DFT results

Task: estimate the SevenNet-l3i5 (machine-learned potential) result for ScIn₃Se₆ (R3).
Answer: shear modulus (Hill average) 14.76 GPa, Young's modulus (Hill average) 40.65 GPa, elastic constant C11 81.51 GPa, elastic constant C12 47.59 GPa, elastic constant C13 40.32 GPa and elastic constant C33 78.58 GPa

Q: What does r²SCAN+D3(BJ) give for ordered BCl₁.₅I₁.₅ (P6̄) (at p = 0.5 GPa) (remark: without LO-TO splitting)?
A: The highest zone-center phonon is 926 cm-1.

Task: estimate the r2SCAN result for Ba3P2O2Se6 (P-3m1) (+1.5% biaxial strain in the (0001) plane).
Answer: lowest optical phonon at the zone centre (negative if imaginary) -36.00 cm⁻¹, mean electronic relative permittivity 4.504 and long-wavelength refractive index (mean over directions) 2.122

Q: What does MACE-MPA-0 (machine-learned potential) give for Sc2AlN3 (P-3m1) (-1% biaxial strain in the (0001) plane)?
A: The volume is 10.3 Å³/atom.

Q: What does RPA@r²SCAN give for ordered V₃Sn₀.₅Ge₀.₅ (Pm3̄)?
A: The energy of mixing from V3Sn and V3Ge in the Pm-3n structure is 19.30 meV/atom.

Q: What does r2SCAN give for ordered Hg₀.₆Zn₀.₄Se (Imm2)?
A: The volume is 26.6 Å³/atom.

Q: What does LAK give for CaAlNi₄ (F4̄3m) (using the CaMgNi₄ cell parameters)?
A: The density of states within about 0.2 eV of the Fermi level is 0.761 states/eV per atom.

Q: What does HSE06 give for ordered Sc₀.₅Ga₀.₅N (P4mm)?
A: The calculated smallest direct gap is 1.510 eV.

Q: What does r2SCAN give for Fr₂CsScF₆ (I4/m) (remark: doubtful: the cell and its end members may not have kept one structure)?
A: The energy of mixing from Fr3ScF6 and Cs3ScF6 in the I4/m structure is -8.706 meV/atom.

Task: estimate the PBEsol result for LuZr₃N₄ (Cmmm).
Answer: density of states within about 0.2 eV of the Fermi level 0.268 states/eV per atom, shear modulus (Hill average) 166.3 GPa, Young's modulus (Hill average) 408.4 GPa, Poisson's ratio (Hill average) 0.228, longitudinal speed of sound in a polycrystal 7.356 km/s and transverse speed of sound in a polycrystal 4.367 km/s

Task: estimate the r2SCAN result for SrIrGe₂ (R3̄m) (+2.25% equibiaxial strain in (0001), other strain components zero).
Answer: lowest optical phonon at the zone centre (negative if imaginary) 57.22 cm⁻¹

Q: What does vdW-DF3-opt1 give for Cd5SSe3Te (R3m)?
A: The formation energy is -0.52 eV/atom.

Task: estimate the r2SCAN result for SrBa2PbTeSe3 (Pm) (remark: without LO-TO splitting).
Answer: highest zone-center phonon 145 cm-1

Q: What does HSE06 give for ScNb₃ (P6₃/mmc)?
A: The volume is 19.8 Å³/atom.

Q: What does optPBE-vdW give for AgIn₄AlSe₈ (P4̄2m)?
A: The formation energy is -0.56 eV/atom.

Q: What does HSE06 give for VGeO₄ (I4̄)?
A: The lattice constant a is 5.212 Å, the lattice constant c is 8.128 Å, the density is 2.821 g/cm³, the mean distance to the nearest neighbour is 1.748 Å, the shortest distance from Ge to its first shell of neighbours is 1.744 Å and the longest distance from Ge to its first shell of neighbours is 1.744 Å.

Q: What does optB88-vdW give for TiCoCuSn (F4̄3m)?
A: The volume is 14.6 Å³/atom.

Q: What does LDA give for Ta2ZrSi2C5 (P3m1)?
A: The density of states within about 0.2 eV of the Fermi level is 0.344 states/eV per atom.

Q: What does PET-OMat-S (machine-learned potential) give for LaO₂ (C2/m) (remark: without LO-TO splitting)?
A: The highest zone-center phonon is 827 cm-1.

Task: estimate the PBEsol result for ZrNi₂Cu₃ (Cmmm).
Answer: density of states within about 0.4 eV of the Fermi level 0.616 states/eV per atom

Q: What does PBEsol give for Cs₂Ga₂Br₅Cl (P1)?
A: The bulk modulus is 7 GPa.

Task: estimate the LDA result for CaAg₄Sb₂ (R3̄m) (remark: doubtful: it includes the strain energy of another functional's geometry).
Answer: formation energy -0.26 eV/atom

Q: What does HSE06 give for Sc₃Co₆CdIn₂ (C2/m)?
A: The formation energy is 0.09 eV/atom.

Q: What does PET-OMAD-S+D3(BJ) (machine-learned potential) give for indium gallium zinc oxide (InGaZnO₄) (R3m) (biaxially strained by +0.5% in the (101̄0) plane)?
A: The volume is 11.6 Å³/atom.